Computed values

AlCdInO$_{4}$ (space group R3m, no. 160) | DFT-LDA | directionally averaged hole effective mass (harmonic mean): 2.414 m₀
Li$_{4}$ZrTiSi$_{2}$O$_{10}$ (space group P4mm, no. 99), under biaxial strain of +2.4% in the (001) plane | PW91+U | directionally averaged hole effective mass (harmonic mean): 1.520 m₀
vacancy-ordered double perovskite Cs$_{2}$TeCl$_{6}$ (space group Fm-3m, no. 225), under biaxial strain of +2% in the (001) plane, other dimensions fixed | DFT-LDA (remark: doubtful) | directionally averaged hole effective mass (harmonic mean): 2.807 m₀
ZrTi$_{3}$O$_{8}$ (space group C222, no. 21), under uniaxial strain of +0.5% in the [010] direction | PBEsol+U (remark: doubtful) | directionally averaged hole effective mass (harmonic mean): 2.703 m₀
La2Sc2InGa2N7 (space group Imm2) | DFT (PBEsol) | directionally averaged hole effective mass (harmonic mean): 0.786 m₀
alpha-Si3N4 (space group P31c), +1.6% biaxial strain in the (0001) plane | vdW-DF-cx | directionally averaged hole effective mass (harmonic mean): 1.281 m₀
Si$_{2}$GeO$_{6}$ (space group C222, no. 21), under biaxial strain of +2% in the (010) plane | r2SCAN meta-GGA (remark: doubtful) | directionally averaged hole effective mass (harmonic mean): 2.880 m₀
GeSi$_{3}$C$_{3}$Sn (space group C2, no. 5), under biaxial strain of +3% in the (001) plane | DFT (PBEsol) (remark: doubtful: the gap is so narrow that the bands may be inverted) | directionally averaged hole effective mass (harmonic mean): 0.475 m₀
MgZnSi$_{2}$N$_{4}$ (space group P2$_{1}$, no. 4), under biaxial strain of -0.75% in the (001) plane | DFT (PBEsol) | directionally averaged hole effective mass (harmonic mean): 1.262 m₀ | strain energy: 1.329 meV atom⁻¹ | mean in-plane stress (negative in compression): -2.592 GPa
cubic BaCl$_{2}$, under uniaxial strain of +0.75% in the [001] direction | DFT-LDA | directionally averaged hole effective mass (harmonic mean): 1.048 m₀ | strain energy: 0.228 meV atom⁻¹ | axial stress under uniaxial loading (tensile positive): 0.337 GPa
GeSiO$_{4}$ (space group C2, no. 5), +1.5% uniaxial deformation along [100], cell otherwise fixed | DFT (PBEsol) (remark: doubtful) | directionally averaged hole effective mass (harmonic mean): 4.724 m₀
InZnSiN$_{3}$ (space group Cc, no. 9), under biaxial strain of -1.2% in the (001) plane | DFT (PBEsol) | directionally averaged hole effective mass (harmonic mean): 0.800 m₀ | strain energy: 4.064 meV atom⁻¹ | mean in-plane stress (negative in compression): -4.527 GPa
pyrochlore Lu$_{2}$Ti$_{2}$O$_{7}$ (space group Fd-3m, no. 227) | DFT (PBEsol) | directionally averaged hole effective mass (harmonic mean): 1.151 m₀
SnS2, sheet, +3% biaxial strain in its plane | DFT (PBEsol) (remark: doubtful) | directionally averaged hole effective mass (harmonic mean): 0.509 m₀
Pb$_{2}$HfTiO$_{6}$ (space group Imm2, no. 44) | mBJ | directionally averaged hole effective mass (harmonic mean): 0.603 m₀
CaInAs (space group P3m1, no. 156) | r2SCAN meta-GGA | directionally averaged hole effective mass (harmonic mean): 0.192 m₀